{"formula": "bare alpha-quartz SiO₂ (0001) with a siloxane (Si–O–Si) bridged termination", "case": "Hf atom (in Cl3Hf; bonded to 3 Cl, and to 3 O of the surface) of the adsorbed product of the step HfCl4 → HfCl3* + Cl*, surface coverage 0.70 nm⁻²", "xc": "PBEsol ΔSCF on r2SCAN+rVV10 geometries", "remark": "not checked against measurements; the product may have lower forms; less sure for a transition metal in a compound", "Hf 4f7/2 chemical shift referenced to the hafnium atom bonded to 4 Cl in the free HfCl₄ molecule [eV]": -1.25}
{"formula": "hydroxylated m-HfO₂(1̄11) with terminal and bridging OH coverages of 2.3 and 2.3 nm⁻²", "case": "surface Hf atom (bonded to 7 O and H; 2.0 Å below the adsorbate-free surface's top heavy atom) beside intact adsorbed SiH3(NMe2), surface coverage 0.76 nm⁻²", "xc": "HSE06 ΔSCF on r2SCAN+rVV10 geometries", "remark": "its lab check passed, but had no case like this; less sure for a transition metal in a compound", "Hf 4f7/2 relative binding energy (substrate line set to zero) [eV]": 0.11}
{"formula": "fluorinated wurtzite ZnO(10-10), with 11.9 F per nm²", "case": "Hf atom (bonded to 4 Cl, and to O and F of the surface) of intact adsorbed HfCl4, coverage 0.75 per nm²", "xc": "PBEsol ΔSCF on r2SCAN+rVV10 geometries", "remark": "not checked against measurements; the surface is metastable, as it has a lower form; at best metastable, as a reacted form is lower; a bond of the surface opens; less sure for a transition metal in a compound", "Hf 4f7/2 chemical shift referenced to the hafnium atom bonded to 4 Cl in the free HfCl₄ molecule [eV]": -0.41}
{"formula": "β-Si₃N₄(101̄0) slab terminated by 4.5 NH₂ and 4.5 NH per square nanometer of surface", "case": "Hf atom (bonded to 4 N, and to 2 N of the surface) of intact adsorbed Hf(NMe2)4, surface coverage 0.76 nm⁻²", "xc": "r2SCAN ΔSCF on r2SCAN+rVV10 geometries", "remark": "not checked against measurements; less sure for a transition metal in a compound", "ΔBE(Hf 4f7/2) vs. Hf bound to 4 N in Hf(NMe2)4(g) [eV]": -1.53, "initial-state Hf 4f7/2 binding-energy shift with respect to Hf bonded to 4 N in the gas-phase Hf(NMe2)4 molecule [eV]": -0.65, "final-state (screening) contribution to the Hf 4f7/2 core-level shift relative to Hf bonded to 4 N in gaseous Hf(NMe2)4 [eV]": -0.88}